DFT results

## CsMg3CdAs3 in Pmm2, neutral Cd vacancy, 32-atom cell, from the pure elements
MS-B86bl results
remark: doubtful: it includes the strain energy of another functional's geometry
defect formation energy: 2.06 eV

## Hf1 N4 Ti7 in Imm2, neutral point defect V_N (site 3 of 3), pure-element reservoirs, 36-atom supercell
DFT (r2SCAN) results
defect formation energy: 4.47 eV